First-principles data

lattice diffusion of Al in fcc Rh was studied in GGA-PBEsol (remark: the same calculation in r2SCAN missed its lab check), where its migration barrier of the pair of substitutional Al and a vacancy on Rh sites equals 1.81 eV.